Calculations on a Ga atom (bonded to 5 O; 3.71 Å from the defect) at an O vacancy holding one H (charge +1; as H on metal; the missing O was bonded to 1 In and 2 Zn; nearest metals Zn at 1.9 Å, In at 1.9 Å, Zn at 1.9 Å, Ga at 3.5 Å and Ga at 3.7 Å) in amorphous phase of In-Ga-Zn-O with 1:2:1 cation stoichiometry with r2SCAN (remark: not checked against measurements; a learned potential made the glass; includes a lasting rearrangement of the glass; without the cell's charged background, about 0.2 eV higher per unit of positive charge; with the core hole its sign may differ) yield an initial-state Ga 1s binding-energy shift (relative to its element's mean in the defect-free film) of -0.12 eV and an initial-state Ga 1s binding-energy shift (relative to the same atom without the defect) of 0.26 eV. Calculations on the etch step (*Ge)GeH3 + *Ge-H → *Ge + *Ge + GeH4(g) (GeH4 leaving, with a neighbour's H; once the site has reacted with 2 H2) on Ge(111):H (1 H per top Ge) (simulation cell of 1.25 nm²) with HSE06-D3(BJ)//r²SCAN+rVV10 (remark: not checked against measurements; may include the relief of strain in an etched pit) yield a reaction energy (to the adsorbed products, before desorption) of 0.95 eV.